First-principles data

* beta-TeI (C2/m), electrons: r2SCAN + spin-orbit coupling (remark: The undoped crystal's own electrons and holes change the coefficient by 10 μV/K or more up to 10¹⁹ per cm³ at 900 K, and the second set's often at heavier doping and lower temperature too. Those values hang on the gap, and on giving electrons and holes the same relaxation time. r2SCAN usually makes a gap too narrow. HSE06 gives these bands a gap of 1.11 eV) Seebeck coefficient at 600 K (doping 1e+18 per cm³) -570 μV/K, Seebeck coefficient at 600 K (doping 1e+19 per cm³) -377 μV/K, Seebeck coefficient at 600 K (doping 1e+20 per cm³) -182 μV/K, Seebeck coefficient at 600 K (doping 1e+21 per cm³) -42 μV/K
* NiPdGe (P4/nmm): r2SCAN plasma energy 3.4 eV, root mean square Fermi speed 0.62 ×10⁶ m/s, states of both spins at Fermi level 0.16 per eV per atom, electron phonon coupling lambda 0.12, transport electron phonon coupling 0.13, phonon energy below which half of the transport coupling lies 12 meV